Formula	Symmetry	System	Theory	Remark	Defect formation energy [eV]
TaMo<sub>7</sub>	P4/mmm, #123	V<sub>Mo</sub> (q = 0) center (site 3 of 4), 32-site supercell, μ_Ta at the Ta-rich limit	r2SCAN meta-GGA	-	3.62
In5Al2PAs6	I-4m2	neutral In interstitial, 28-atom cell, from the pure elements	GGA-PBEsol	-	2.33
Hf<sub>3</sub>Cu<sub>4</sub>Si<sub>2</sub>	P-62m, #189	V<sub>Si</sub> (q = 0) center, 27-atom supercell, referenced to the pure elements	GGA-PBEsol	-	3.58
Ba2Ag3In4Ga	P-4m2	neutral Ba vacancy, 30-atom cell, from the pure elements	HSE06 hybrid DFT	doubtful: it includes the strain energy of another functional's geometry	3.18
Cs2ZnF5	P4/mmm	neutral Cs vacancy, 32-atom cell, from the pure elements	GGA-PBEsol	-	6.40
NbGeAs	P4/nmm, #129	Ge<sub>i</sub> (q = 0) center, 24-atom supercell, referenced to the pure elements	PET-MAD-S 1.6 (machine-learned potential)	-	4.58
Ag<sub>2</sub>SnGeTe<sub>4</sub>	Fmm2, #42	V<sub>Sn</sub> (q = 0) center, 32-atom supercell, referenced to the pure elements	HSE06 hybrid DFT	doubtful: it includes the strain energy of another functional's geometry	1.26
Mg<sub>6</sub>VFeO<sub>8</sub>	P4/mmm, #123	neutral vanadium on the Mg site (site 3 of 3), 32-atom supercell, referenced to the pure elements	GGA-PBEsol	-	2.38
LaIrSiP	P4/nmm, #129	Si<sub>Ir</sub> (q = 0) center, 32-atom supercell, referenced to the pure elements	rSCAN	doubtful: it includes the strain energy of another functional's geometry	2.52
Cs<sub>2</sub>Pt<sub>3</sub>Te<sub>4</sub>	Fmmm, #69	O<sub>i</sub> (q = 0) center, 36-atom supercell, referenced to the pure elements	r2SCAN meta-GGA	-	-0.31
Sc<sub>6</sub>NiGa<sub>2</sub>	P-62m, #189	V<sub>Ga</sub> (q = 0) center, 27-atom supercell, referenced to the pure elements	PET-OMat-S (machine-learned potential)	-	2.39
ZrCuGa	P-6m2, #187	V<sub>Zr</sub> (q = 0) center (site 1 of 2), 36-atom supercell, referenced to the pure elements	HSE06 hybrid DFT	doubtful: it includes the strain energy of another functional's geometry	3.90
TaFe<sub>4</sub>Au	F-43m, #216	V<sub>Au</sub> (q = 0) center, 24-atom supercell, referenced to the pure elements	r2SCAN meta-GGA	-	2.98
CdZn<sub>5</sub>S<sub>5</sub>Se	Cm, #8	V<sub>Zn</sub> (q = 0) center (site 2 of 5), 36-atom supercell, referenced to the pure elements	PET-MAD-S 1.6 (machine-learned potential)	-	4.31
Y<sub>6</sub>RhIn<sub>2</sub>	P-62m, #189	V<sub>Y</sub> (q = 0) center (14-fold site), 27-atom supercell, referenced to the pure elements	PET-OMat-S (machine-learned potential)	-	1.78
Ti<sub>2</sub>CuAl<sub>3</sub>	P3m1, #156	V<sub>Al</sub> (q = 0) center (site 2 of 3), 24-atom supercell, referenced to the pure elements	MACE-MPA-0 (machine-learned potential)	-	1.57